Ba3BSbO3 (space group P63/mmc) | r2SCAN (remark: without LO-TO splitting) | maximum zone-center phonon frequency (no LO-TO splitting) 1187 1/cm
Zr₄CdGa (space group I422, No. 97), +2% uniaxial strain along [110] | MACE-MPA-0 (machine-learned potential) (remark: without LO-TO splitting) | maximum zone-center phonon frequency (no LO-TO splitting) 174 1/cm
Ti₆SnTe₂ (space group P6̄2m, No. 189) | PET-OMat-S (machine-learned potential) (remark: without LO-TO splitting) | maximum zone-center phonon frequency (no LO-TO splitting) 303 1/cm
LuAl (space group Pm3̄m, No. 221), +1.6% uniaxial strain along [001] | r2SCAN (remark: doubtful; without LO-TO splitting) | maximum zone-center phonon frequency (no LO-TO splitting) 242 1/cm